When Mn3 Sn2 V3 [#38] is calculated with DFT (r2SCAN) (remark: doubtful: it includes the strain energy of another functional's geometry), the ΔE_f is 0.1 eV per atom.
We ran DFT-PBE on Au1 Cu1 Sn8 [#21] (-1% biaxial strain in the (001) plane) and found that its largest Au–ligand distance in the first coordination shell is 2.940 Å.
When Mo1 Nb1 Se4 [#187] is calculated with DFT (LDA), the average DOS within approximately ±0.2 eV of the Fermi level is 0.471 states/eV per atom.
We ran PET-OMat-S (machine-learned potential) on Co1 Ru1 Si4 [#166] (remark: without LO-TO splitting) and found that its highest-frequency Γ mode without LO–TO splitting is 335 cm⁻¹.
When La4 N2 Se3 [#58] (on the lattice of La4N2S3) is calculated with MACE-MPA-0+D3(BJ) (machine-learned potential) (remark: doubtful: it relaxed to a cell whose proportions differ from the given one's by over 8%; without LO-TO splitting), the highest-frequency Γ mode without LO–TO splitting is 470 cm⁻¹.
We ran PBE+D3(BJ) on Hf1 S1 Se1 [#156] (+1.5% uniaxial strain along [0001]) (remark: without LO-TO splitting) and found that its highest-frequency Γ mode without LO–TO splitting is 304 cm⁻¹.
We ran MACE-MPA-0 (machine-learned potential) on MgSiO3 [C2/m] (+3% biaxial strain in the (100) plane, other dimensions held) and found that its min. optical phonon freq. at Γ (imag. as negative) is 144.3 cm⁻¹.
When Te5 Tl2 [#87] is calculated with DFT-PBEsol, the volume per atom is 33 Å^3/atom.